First-principles data

We ran r²SCAN+rVV10 on r²SCAN geometries on cleavage through a sheet of Cl on N sites in the (10-10) plane of TaN [P-6m2] (WC-type structure, 2.95 Cl per nm² or 1 per 4 primitive cells of the plane, neutral cell, cut between atomic planes 1.70 Å apart, with N outermost on one side and Ta on the other) (remark: not checked against measurements; r2SCAN probably overstates the clean faces' magnetism) and found that its change in the rigid work of separation per Cl atom (from the pure crystal's) is -5.18 eV, its peak traction (in rigid separation, estimated at r2SCAN's peak opening) is 52.3 GPa and its relative change in the peak traction (from the pure crystal's, estimated at r2SCAN's peak opening) is -19.6 %.